## ordered Hf0.5Zr0.5O2 (P21/m, monoclinic), F_{O} (site 3 of 4), with 6.25% fluorine
PBEsol results
net spin moment of the cell: 0.964 μB
largest spin moment on one atom: 0.144 μB